Neutral nitrogen at an interstitial site in Ca4MgSn3 [C2/c, monoclinic] (pure-element reservoirs, 32-atom supercell) was studied in DFT-PBEsol, where its defect formation energy equals -0.2 eV.
Niobium-site aluminum in L10 NbIr (6.25% Al substitution) was studied in r²SCAN+SOC, where its electronic DOS in a window of about ±0.4 eV centered on the Fermi energy equals 0.784 states/eV per atom.